{"compound": "InBN2", "space_group": "P-6m2", "method": "DFT-LDA", "average DOS within approximately ±0.2 eV of the Fermi level [states/eV per atom]": 0.105}
{"compound": "CrNbCN", "space_group": "R3m, No. 160", "method": "DFT (PBE)", "average DOS within approximately ±0.2 eV of the Fermi level [states/eV per atom]": 0.274, "Fermi velocity averaged over the Fermi surface [10⁵ m/s]": 4.425, "spin polarisation in the vicinity of the Fermi level [%]": -32.16, "largest atomic spin magnetic moment [μ_B]": 2.200}
{"compound": "L11 CuPt", "method": "rSCAN", "average DOS within approximately ±0.2 eV of the Fermi level [states/eV per atom]": 0.400, "Fermi velocity averaged over the Fermi surface [10⁵ m/s]": 7.876}
{"compound": "AgMg", "space_group": "Pm3̄m, No. 221", "method": "DFT (PBEsol)", "average DOS within approximately ±0.2 eV of the Fermi level [states/eV per atom]": 0.272, "Fermi velocity averaged over the Fermi surface [10⁵ m/s]": 12.80}
{"compound": "Re₃Ir", "space_group": "I4/mmm, No. 139", "system": "+2% biaxial strain in (001), no Poisson relaxation", "method": "MS2", "average DOS within approximately ±0.2 eV of the Fermi level [states/eV per atom]": 0.797, "Fermi velocity averaged over the Fermi surface [10⁵ m/s]": 5.414}
{"compound": "MgSnSeTe", "space_group": "P6̄m2, No. 187", "system": "at p = 0.5 GPa", "method": "rev-vdW-DF2", "average DOS within approximately ±0.2 eV of the Fermi level [states/eV per atom]": 0.566}
{"compound": "ZrTe₂", "space_group": "P3̄m1, No. 164", "system": "-2% (0001) biaxial strain", "method": "r2SCAN+rVV10", "average DOS within approximately ±0.2 eV of the Fermi level [states/eV per atom]": 0.315, "Fermi velocity averaged over the Fermi surface [10⁵ m/s]": 5.888}
{"compound": "GeAs₂CTe₅", "space_group": "P3m1, No. 156", "method": "DFT-LDA", "remark": "doubtful", "average DOS within approximately ±0.2 eV of the Fermi level [states/eV per atom]": 0.158}